According to transition-state theory with Eckart tunneling on PW6B95-D3(BJ)//ωB97X-D3(BJ), the gas-phase ligand-exchange reaction SiHCl₃ + In(CH₃)₃ → SiCl₃CH₃ + InH(CH₃)₂ (remark: not checked against measurements) has a log10(k_∞/cm³ molecule⁻¹ s⁻¹) at 100 °C of -27.9, a log10(k_∞/cm³ molecule⁻¹ s⁻¹) at 200 °C of -25.4, a log10(k_∞/cm³ molecule⁻¹ s⁻¹) at 300 °C of -23.7 and a log10(k_∞/cm³ molecule⁻¹ s⁻¹) at 400 °C of -22.4.
At the HSE06 on r2SCAN+rVV10 geometries level, a bilayer heterojunction with a SnSe₂ top layer and a polar CuBiP₂Se₆ bottom layer (√3×√3 SnSe₂ on the Cu-free side of the 1×1 polar layer, rotated 30°, polar layer strained to match and polarized away from the interface) (remark: not checked against measurements) shows a valence band maximum relative to the vacuum above (at 0.50 of the way from Γ to M in the supercell's folded zone) of -6.387 eV, a layer 1 character of the valence-band maximum (bottom layer = 1) of 93 %, a layer 2 character of the valence-band maximum (bottom layer = 1) of 7 %, a conduction-band minimum relative to the vacuum above (M point, folded supercell BZ) of -5.036 eV, a CBM weight on layer 1 from the bottom of 4 % and a CBM weight on layer 2 from the bottom of 96 %.
According to r²SCAN, a Ga atom (bonded to 4 O; 2.82 Å from the defect) at an O vacancy with two H 3.9 and 4.1 Å away (charge 0; as two H on metals; the missing O was bonded to 3 Ga; the metals nearest to the vacant site are Ga at 2.1 Å, Ga at 2.1 Å, Ga at 2.8 Å, Ga at 2.9 Å and Ga at 2.9 Å) in In-Ga-O in the amorphous phase (In:Ga at. ratio 1:5) (remark: such values missed their lab check; a learned potential made the glass; includes a lasting rearrangement of the glass) has a C_Q (e²qQ/h) of ⁷¹Ga of -15.2 MHz and a η (EFG) of 0.75.
According to one-shot HSE06 on r2SCAN+rVV10 orbitals and geometries, a free-standing (110) film of 6 cation layers cut from rutile (P42/mnm) TiO2 (2×1 cell, bare, doped with 1 Al for Ti and 1 F for O per 38 Å² cell, dopants in the second cation layer) (remark: not checked against measurements; the k-mesh can miss a band edge) has an IE (dopant-side face) of 8.16 eV and an ionization energy at the surface far from the dopants of 8.26 eV.
According to r²SCAN, Re solute atom at the Σ9 (114) symmetric tilt grain boundary about the [1-10] axis in body-centred cubic W (W-site substitution at the loosest site, GB area per solute 0.85 nm²) (remark: this method missed its lab check) has a solute segregation energy, referenced to a substitutional site in bulk W (negative values favour segregation) of 0.06 eV.
According to rev-vdW-DF2, an ordered monolayer of the carboxylic acid C9H18O2 (R-COOH → RCOO* + H*, R = octyl, H* on a surface anion) on clean hexagonal La₂O₃(0001) slab (2-molecule cell, 4.99 molecules/nm²) (remark: this kind of calculation missed its lab check; includes a rearrangement of the surface) has a monolayer height, measured from the uncoated surface's highest atom to the molecules' highest atom with H omitted of 12.5 Å.
According to HSE06 on r2SCAN geometries, a Zn atom (bonded to 4 O; 3.60 Å from the defect) at an O vacancy holding one H (charge +1; as H on metal; the missing O was bonded to 1 Ga and 2 Zn; nearest metals Zn at 1.7 Å, Zn at 1.8 Å, Ga at 2.9 Å, Zn at 3.0 Å and Zn at 3.5 Å) in amorphous Ga-Zn oxide (Ga:Zn = 1:5) (remark: such values missed their lab check; a learned potential made the glass) has a zinc-67 quadrupolar coupling C_Q of 22.2 MHz.
At the DD-r2SCAN level, a complex of Mg substituting for Si and Al substituting for Si in beta-silicon nitride (most stable geometry for each charge state) (remark: not checked against measurements) shows a minimum eigenvalue of the elastic dipole tensor P(q = -1), electron chemical potential at the VBM (positive for a defect that expands the host) of 9.1 eV, a median eigenvalue of P_ij for q = -1 and E_F = E_v (positive = lattice expansion) of 17.6 eV and a most positive principal value of the elastic dipole tensor for charge state -1, Fermi level pinned at the VBM (positive for an expansive defect) of 27.0 eV.
According to transition-state theory with Eckart tunneling on PBE0-D3(BJ)//ωB97X-D3(BJ), the protonolysis reaction Mo(CH₂CHCH₂)₄(g) + CH₃OH(g) → Mo(CH₂CHCH₂)₃(CH₃O)(g) + CH₃CHCH₂(g) (remark: the same calculation in ωB97M-V missed its lab check on rates) has a log10(k_∞/cm³ molecule⁻¹ s⁻¹) at 100 °C of -22.9, a log10(k_∞/cm³ molecule⁻¹ s⁻¹) at 200 °C of -21.1, a log10(k_∞/cm³ molecule⁻¹ s⁻¹) at 300 °C of -19.9 and a log10(k_∞/cm³ molecule⁻¹ s⁻¹) at 400 °C of -19.0.
According to HSE06, a Si dangling bond (backed by two Si and one O) with added F near the interface of Al-doped HfO2/SiO2 on Si(001) (0.5 Å into the Si from interface 4, the lower (001) face of Si against SiO2) (remark: one site in one model; the site was built around H, so may be tight; a lower structure may be missing; not checked against measurements) has an E_b(F) at constant q = 0 (vs. free F atom, E_b > 0 means bound) of 6.23 eV, a dissociation energy to release a free F atom with the Fermi level at the VBM of Si (positive if bound) of 5.95 eV, a BE relative to gas-phase atomic F (E_F = (E_C + E_V)/2 of Si, positive = favorable binding) of 6.23 eV and an energy gained on binding a free fluorine atom when the Fermi level lies at the conduction band minimum of silicon of 6.23 eV.
At the rev-vdW-DF2//r2SCAN+rVV10 level, hydroxylated α-Al2O3(1-102), with 4.1 terminal OH and 4.1 bridging OH per nm², after adsorbing 6.6 HF per nm² (1.22 nm² cell) (remark: a rebuilt layer, which a real surface needn't reach; the starting surface has a lower form) shows a vacuum potential energy step change from the unmodified surface, relative to the deep-slab potential of 0.17 eV.
According to ωB97X-D3(BJ), the transition state of the gas-phase ligand exchange TaI5 + Al(N(CH3)2)3 → Ta(N(CH3)2)I4 + Al(N(CH3)2)2I (singlet path, step 2 of 2) has a r(Al–I) for the bond made in the reaction of 2.49 Å and a Mayer bond index of the Al-I bond that the reaction creates of 0.93.
According to PBEsol on rescaled r2SCAN geometries, one carbon atom introduced into the amorphous Ru₇₂B₂₈ structure (one cell, ground-state site, nearest neighbors Ru at 1.96, 2.02, 2.03, 2.06, 2.26 and 2.37 Å, without ZPE correction) (remark: not checked against measurements; a site's energy may be too low, if the glass itself settled; a most stable site has a host atom moved to another place, and a lower one may have been missed; a learned potential made the glass) has a per-atom solution energy at the ground-state site, relative to diamond of -0.01 eV.
At the HSE06 on r2SCAN geometries level, an O atom (of a hydroxyl; neighbours Zn at 2.17 Å (which has 4 O), In at 2.20 Å (5 O), In at 2.34 Å (3 O); H at 1.009 Å; 1.01 Å from the defect) at interstitial H (charge -1; as a hydroxyl; nearest metals Zn at 2.2 Å, In at 2.4 Å, In at 2.5 Å, In at 2.7 Å and In at 3.1 Å) in In-Zn-O in the amorphous phase (In:Zn at. ratio 5:1) (remark: such values missed their lab check; a learned potential made the glass; the structure isn't a minimum in HSE06; it may ionize in a larger cell; metals trap two of the electrons, and in HSE06 such forms are almost never as stable as charge +1; includes a lasting rearrangement of the glass) shows a ¹⁷O C_Q of -3.40 MHz and a η (EFG) of 0.86.
According to HISS, V_O with added H near the a-ZrO₂/a-Al₂O₃ interface (5.2 Å into the a-Al₂O₃ from interface 1) (remark: one site in one model; a nearby site is lower; a lower state of another sort isn't counted; a lower structure may be missing; the passivant doesn't stay bonded at the defect; includes a wider rearrangement of the stack; its depth differs with its charge; not checked against measurements) has a DFT reaction energy of passivation against H₂ molecules, E_F at mid-gap in amorphous ZrO₂ (negative values exothermic) of -2.17 eV.
At the level of a mean-field microkinetic model on r2SCAN+rVV10//rev-vdW-DF2 (worse than guessing on published processes), thermal ALD of Mo on Mo(111) from MoF6, then B2H6 (doses: 10 Pa for 2 s then 100 Pa for 10 s, with 5 s purges) (remark: this model missed its lab check; saturation is unsure, as dense layers rebuild the surface; no growth of Mo, with solid MoB2 favoured; that may be false, as this functional puts deposition too far uphill) shows a net growth per cycle (GPC) of Mo at 100 °C of 0.00 atoms/nm².
According to r²SCAN, O diffusion along the coincidence interface between Ir (111) and the Al-terminated (0001) face of α-Al₂O₃ (surface cell ratio 3:1, misorientation 30°, ε1 = -1.1% and ε2 = -1.1% in Al₂O₃) (remark: this method missed its lab check; an idealized interface; the cell's two interfaces act on each other across the thin layer) has an energy difference between substitutional O and the most stable state of O there of 0.23 eV and an excess energy of O on an interstitial site over the most favorable O configuration there of 0.00 eV.
According to RPBE, F_1 on clean ZrN(100) (remark: the same calculation in r2SCAN+rVV10 missed its lab check on barriers; the program warned about an electronic state) has an activation energy for adatom hopping along the easiest direction of 0.671 eV.
According to r²SCAN, a complex of the O vacancy and N substituting for O in monoclinic hafnium oxide (P2₁/c, #14) (3-fold Hf-coordinated O site (mean distance 2.08 Å) and 3-fold Hf-coordinated O site (mean distance 2.08 Å), total magnetic moment 0 μB for q = +3 and 1 μB for q = +2, metastable configuration for q = +3) (remark: one charge is never the lowest (negative U); from an extrapolated curve; such values missed their lab check) has a reorganisation energy λ for q = +3, starting at the q = +2 equilibrium geometry of 1.49 eV.
According to PBEsol, the P21/c monoclinic phase of HfO₂ with Sr dopants on 6.25% of cation sites and Nb co-dopants on 12.5% (cell and ions relaxed to zero stress, single Hf₂₆Nb₄Sr₂O₆₄ SQS cell) (remark: not checked against measurements) has a ΔE relative to the polar Pca2_1 phase of -70.1 meV per formula unit.
According to DD-PBE0 on HSE06 geometries, a complex of Mg substituting for Hf and F substituting for O in HZO (HfZrO₄) (Pc, #7) (polar orthorhombic phase, Hf and Zr in alternate (001) planes, charge 0, spin 1/2, on the O site with 1 Hf and 2 Zr at a mean 2.11 Å, about C1 symmetry, nucleus: Mg with 6 O at 2.09 to 2.34 Å and 1 F at 2.28 Å, part of the defect, 2.1 Å from the atom with the most spin) (remark: this charge is never the stable one; the isotropic part lacks core polarization) has an isotropic part of the ²⁵Mg hyperfine tensor of 2.86 MHz and an anisotropic ²⁵Mg hyperfine coupling constant b (A∥ = a + 2b) of -0.24 MHz.
According to ωB97M-V/C-PCM//B3LYP-D4, the wet-etch step in which aqueous OH⁻ breaks the Al-N bond of the AlN cluster model Al(NH₂)₂(NH₃)-NHAl(NH₂)₂(NH₃) (reactants plus 3 explicit H2O, etchant conc. 1 M, hydrolysis route) (remark: this method missed its lab check; includes the metal's uptake of water; the metal may hold too few waters; forms with a further bridge, which can be much lower, were left out) has a transition-state Gibbs energy with respect to the separated reactants (Al–N scission, 25 °C) of -66.6 kJ mol⁻¹ and a G_rel of the product complex (25 °C, reference: infinitely separated reactants) of -99.2 kJ mol⁻¹.
According to RPBE, a Sn monomer on Pd(111) (remark: the same calculation in r2SCAN+rVV10 missed its lab check on barriers; the slab's magnetism may be an artefact) has an activation energy for adatom hopping along the easiest direction of 0.123 eV.
According to r2SCAN+rVV10, O-doped wurtzite Al₀.₇₅Sc₀.₂₅N with O on 6.25% of anion sites and charge-compensating vacancies on 2.08% of cation sites ((0001)-oriented film at -3% biaxial strain, single Al₃₅Sc₁₂N₄₅O₃ special quasirandom structure, lowest unconstrained polarization-switching path found for 48 formula units) (remark: not checked against measurements) has a ferroelectric switching barrier of 79.6 meV per formula unit.